zinc-blende ZnSe (#216), Al-on-Zn substitution complexed with an In-on-Zn substitution (Al_Zn–In_Zn), charge 0, Cs symmetry, atom: the defect's Al, with 4 Se and 1 In as neighbours; r2SCAN meta-GGA; on-site force constant along the stiffest axis (all other atoms fixed): 9.37 eV/Å²; on-site force constant along the intermediate principal axis (all other atoms fixed): 8.90 eV/Å²; on-site force constant along the softest direction (all other atoms fixed): 5.98 eV/Å²
beta-trisilicon tetranitride, P-on-Si substitution complexed with an interstitial O atom (P_Si–O_i), charge 0, Cs symmetry, atom: the defect's O, with 1 P, 9 N and 2 Si as neighbours; r2SCAN meta-GGA; on-site force constant along the stiffest axis (all other atoms fixed): 57.4 eV/Å²; on-site force constant along the intermediate principal axis (all other atoms fixed): 10.3 eV/Å²; on-site force constant along the softest direction (all other atoms fixed): 5.15 eV/Å²
zinc-blende InP (F-43m), O on P's site next to P on In's site, charge +1, C3v symmetry, atom: the defect's O, with 3 In as neighbours; r2SCAN meta-GGA (remark: further local modes may be missing); on-site force constant along the stiffest axis (all other atoms fixed): 10.4 eV/Å²; on-site force constant along the intermediate principal axis (all other atoms fixed): 10.4 eV/Å²; on-site force constant along the softest direction (all other atoms fixed): 2.71 eV/Å²
cuprite (red copper oxide), Cl-on-O substitution complexed with an interstitial H atom (Cl_O–H_i), charge -2, C1 symmetry, atom: the defect's H, with 4 Cu as neighbours; r2SCAN meta-GGA (remark: the structure may be metastable in r2SCAN); on-site force constant along the stiffest axis (all other atoms fixed): 9.56 eV/Å²; on-site force constant along the intermediate principal axis (all other atoms fixed): 4.86 eV/Å²; on-site force constant along the softest direction (all other atoms fixed): 3.07 eV/Å²; H − D isotopic difference in harmonic zero-point vibrational energy (ZPVE): 66 meV
monoclinic hafnium(IV) oxide, Sc-on-Hf substitution complexed with a Si-on-Hf substitution (Sc_Hf–Si_Hf), charge -2, C1 symmetry, atom: the defect's Si, with 3 O as neighbours; r2SCAN meta-GGA; on-site force constant along the stiffest axis (all other atoms fixed): 33.9 eV/Å²; on-site force constant along the intermediate principal axis (all other atoms fixed): 28.4 eV/Å²; on-site force constant along the softest direction (all other atoms fixed): 20.2 eV/Å²
zinc-blende cadmium(II) telluride (#216), interstitial H atom complexed with an interstitial H atom (H_i–H_i), charge 0, D2d symmetry, atom: one of the defect's two H, with 1 H as neighbours; r2SCAN meta-GGA; on-site force constant along the stiffest axis (all other atoms fixed): 33.8 eV/Å²; on-site force constant along the intermediate principal axis (all other atoms fixed): 0.71 eV/Å²; on-site force constant along the softest direction (all other atoms fixed): 0.27 eV/Å²; H − D isotopic difference in harmonic zero-point vibrational energy (ZPVE): 52 meV
cubic yttrium sesquioxide (#206), Al-on-Y substitution complexed with an O self-interstitial (Al_Y–O_i), charge 0, C1 symmetry, atom: the defect's O, with 1 O, 1 Al and 2 Y as neighbours; r2SCAN meta-GGA; on-site force constant along the stiffest axis (all other atoms fixed): 23.9 eV/Å²; on-site force constant along the intermediate principal axis (all other atoms fixed): 10.9 eV/Å²; on-site force constant along the softest direction (all other atoms fixed): 3.57 eV/Å²
zinc-blende gallium monoarsenide, C-on-As substitution complexed with an interstitial Li atom (C_As–Li_i), charge 0, C3v symmetry, atom: the defect's Li, with 1 C, 3 As and 6 Ga as neighbours; r2SCAN meta-GGA; on-site force constant along the stiffest axis (all other atoms fixed): 3.85 eV/Å²; on-site force constant along the intermediate principal axis (all other atoms fixed): 3.81 eV/Å²; on-site force constant along the softest direction (all other atoms fixed): 3.21 eV/Å²